Calculated properties

Crystal & Symmetry & Method & Result \\
\hline
Mg2Cu2Si & C2/c & r²SCAN & nearest-neighbour Cu–Si distance 2.37 Å; nearest-neighbour Mg–Cu distance 2.71 Å \\
maricite-type AgMnVO4 & - & r2SCAN+U & nearest-neighbour V–O distance 1.70 Å; nearest-neighbour Mn–O distance 2.09 Å; nearest-neighbour Ag–O distance 2.30 Å \\
TmRuGa3 & Pm-3m & r²SCAN & nearest-neighbour Ru–Ga distance 2.63 Å; first-neighbor distance r(Ga–Ga) 2.68 Å; nearest-neighbour Tm–Ga distance 2.91 Å \\
Al1 Hf1 V1 & Imma, #74 & r²SCAN & first-neighbor distance r(V–V) 2.62 Å; first-neighbor distance r(Al–Al) 2.64 Å; nearest-neighbour Hf–V distance 3.05 Å \\
Ag2 Ce1 Cs2 Te4 & C2/m, #12 & r2SCAN+rVV10 & nearest-neighbour Ag–Te distance 2.81 Å; nearest-neighbour Ce–Te distance 3.08 Å; nearest-neighbour Cs–Te distance 3.77 Å \\
Cl7 Nb3 & Cmce, #64 & r²SCAN & nearest-neighbour Nb–Cl distance 2.44 Å \\
Ca2 La1 Zn1 & P4mm, #99 & r²SCAN & nearest-neighbour Ca–Zn distance 3.17 Å; nearest-neighbour La–Zn distance 3.20 Å; first-neighbor distance r(Ca–Ca) 3.72 Å \\
In3 Sn3 Y10 & P-62m, #189 & r²SCAN & nearest-neighbour Y–Sn distance 3.10 Å; nearest-neighbour Y–In distance 3.11 Å \\
Au1 Ba3 I2 & C2/m, #12 & r2SCAN+rVV10 & nearest-neighbour Ba–Au distance 3.24 Å; nearest-neighbour Ba–I distance 3.50 Å \\
Al1 Fe1 Mn1 & I4mm, #107 & r²SCAN & nearest-neighbour Fe–Al distance 2.55 Å; nearest-neighbour Mn–Fe distance 2.57 Å \\
Ca2 La1 Mg3 & P4/mmm, #123 & r²SCAN & nearest-neighbour Ca–Mg distance 3.43 Å; nearest-neighbour La–Mg distance 3.48 Å \\
Cu1 Pd2 Si4 & R-3m, #166 & r²SCAN & nearest-neighbour Cu–Si distance 2.43 Å; nearest-neighbour Pd–Si distance 2.45 Å \\
Pb1 Se3 & P2_1/m, #11 & r2SCAN+rVV10 & first-neighbor distance r(Se–Se) 2.19 Å; nearest-neighbour Pb–Se distance 2.86 Å \\
CrCm2SbO7 & Imma & r2SCAN+U & nearest-neighbour Sb–O distance 1.98 Å; nearest-neighbour Cr–O distance 2.03 Å; shortest Cm–O bond length 2.23 Å \\
Cs2 H4 Mg1 & Pnma, #62 & r²SCAN & nearest-neighbour Mg–H distance 1.84 Å; nearest-neighbour Cs–H distance 3.06 Å \\
Ge1 S1 Sc4 Se2 & P2/m, #10 & r²SCAN & nearest-neighbour Sc–Ge distance 2.64 Å; nearest-neighbour Sc–S distance 2.64 Å; nearest-neighbour Sc–Se distance 2.77 Å \\
Ge1 Ir1 Ti1 & P-62c, #190 & r²SCAN & nearest-neighbour Ir–Ge distance 2.52 Å; nearest-neighbour Ti–Ir distance 2.68 Å \\
Cr4 V5 Zn1 & P4/mmm, #123 & r²SCAN & nearest-neighbour V–Cr distance 2.49 Å; nearest-neighbour V–Zn distance 2.64 Å \\
Cu1 Ni2 Zn6 & P-3m1, #164 & r²SCAN & nearest-neighbour Cu–Zn distance 2.43 Å; nearest-neighbour Ni–Zn distance 2.46 Å \\
UH2Te & Pmmn & r²SCAN & nearest-neighbour U–H distance 2.21 Å; nearest-neighbour H–Te distance 2.82 Å \\
F6 Li1 Rb1 Zr1 & P-31c, #163 & r²SCAN & nearest-neighbour Zr–F distance 2.02 Å; nearest-neighbour Li–F distance 2.04 Å; nearest-neighbour Rb–F distance 2.82 Å \\
Ag5 Al1 La6 & Cmmm, #65 & r²SCAN & nearest-neighbour La–Ag distance 3.20 Å; nearest-neighbour La–Al distance 3.31 Å \\
Au1 Pd4 Sn1 & C2/m, #12 & r²SCAN & nearest-neighbour Pd–Au distance 2.80 Å; nearest-neighbour Pd–Sn distance 2.80 Å \\
As2 K1 Tl1 & Pm, #6 & r2SCAN+rVV10 & first-neighbor distance r(As–As) 2.49 Å; nearest-neighbour Tl–As distance 2.91 Å; nearest-neighbour K–As distance 3.34 Å \\